Calculated properties

[PBEsol on HSE06 geometries] β-Si3N4, nearest-neighbor V(Si)–O(i) pair, charge +3, spin 1/2, about C1 symmetry, nucleus: N with 2 N at 1.35 to 1.36 Å and 1 O at 1.37 Å, part of the defect and with the most spin: ¹⁴N Fermi contact hyperfine constant = 46.4 MHz, ¹⁴N anisotropic hyperfine constant b (A∥ = a + 2b) = 26.0 MHz, CQ(¹⁴N) = -6.05 MHz, Voronoi spin population of the atom = 0.402 electrons
[r2SCAN on HSE06 geometries] α-quartz SiO2, nearest-neighbor N(O)–Cu(i) pair, charge +2, spin 1, about C1 symmetry, nucleus: N with 2 Si at 1.76 to 1.77 Å and 1 Cu at 1.85 Å, part of the defect and with the most spin (remark: in a test radical the isotropic part was over 25% off the all-electron value): ¹⁴N Fermi contact hyperfine constant = 33.4 MHz, ¹⁴N anisotropic hyperfine constant b (A∥ = a + 2b) = 16.8 MHz
[r2SCAN on HSE06 geometries] AlN, Al(N), charge 0, spin 1, about C3v symmetry, nucleus: N with 4 Al at 1.85 to 1.90 Å, 3.1 Å from the atom with the most spin, mean of 3 alike (remark: in a test radical the isotropic part was over 25% off the all-electron value): ¹⁴N Fermi contact hyperfine constant = 1.36 MHz, ¹⁴N anisotropic hyperfine constant b (A∥ = a + 2b) = 0.43 MHz
[PBEsol on HSE06 geometries] GaN, nearest-neighbor Ge(Ga)–V(Ga) pair, charge 0, spin 1, about C1 symmetry, nucleus: N with 3 Ga at 1.92 to 1.93 Å, with the most spin: ¹⁴N Fermi contact hyperfine constant = 11.8 MHz, ¹⁴N anisotropic hyperfine constant b (A∥ = a + 2b) = 14.8 MHz, CQ(¹⁴N) = 2.53 MHz, Voronoi spin population of the atom = 0.657 electrons
[DD-PBE0 on HSE06 geometries] Si2N2O (space group Cmc21), nearest-neighbor Al(Si)–V(O) pair, charge 0, spin 1/2, about C1 symmetry, nucleus: N with 3 Si at 1.71 to 1.74 Å, 1.71 Å from the atom with the most spin, the highest in isotropic coupling's size of 3 such (remark: this charge is never the stable one): ¹⁴N Fermi contact hyperfine constant = 23.4 MHz, ¹⁴N anisotropic hyperfine constant b (A∥ = a + 2b) = 3.38 MHz, CQ(¹⁴N) = -2.28 MHz, Voronoi spin population of the atom = 0.066 electrons
[HSE06] monoclinic Ga2O3, nearest-neighbor N(O)–H(i) pair, charge +1, spin 1/2, on the O site with 3 Ga at a mean 1.87 Å, about C1 symmetry, nucleus: N with 3 Ga at 1.87 to 1.96 Å, part of the defect and with the most spin (remark: this charge is never the stable one): ¹⁴N Fermi contact hyperfine constant = 33.9 MHz, ¹⁴N anisotropic hyperfine constant b (A∥ = a + 2b) = 41.4 MHz, CQ(¹⁴N) = 4.16 MHz, quadrupole asymmetry parameter = 0.12, Voronoi spin population of the atom = 0.885 electrons, s-projected spin magnetization within the atom's PAW sphere = 0.023 electrons
[DD-PBE0 on HSE06 geometries] monoclinic HfO2 (space group P21/c), nearest-neighbor Mg(Hf)–N(O) pair, charge +2, spin 1/2, on the O site with 3 Hf at a mean 2.08 Å, about C1 symmetry, nucleus: N with 2 O at 1.31 to 1.36 Å, 1 Mg at 2.03 Å and 1 Hf at 2.61 Å, part of the defect and with the most spin: ¹⁴N Fermi contact hyperfine constant = 27.3 MHz, ¹⁴N anisotropic hyperfine constant b (A∥ = a + 2b) = 34.3 MHz, CQ(¹⁴N) = 4.84 MHz, Voronoi spin population of the atom = 0.557 electrons
[HSE06] cubic BN, nearest-neighbor V(B)–V(N) pair, charge +2, spin 1, about C3v symmetry, nucleus: N with 3 B at 1.52 to 1.53 Å, with the most spin, mean of 3 alike: ¹⁴N Fermi contact hyperfine constant = 26.9 MHz, ¹⁴N anisotropic hyperfine constant b (A∥ = a + 2b) = 14.6 MHz, CQ(¹⁴N) = 1.89 MHz, quadrupole asymmetry parameter = 0.12, Voronoi spin population of the atom = 0.545 electrons, s-projected spin magnetization within the atom's PAW sphere = 0.026 electrons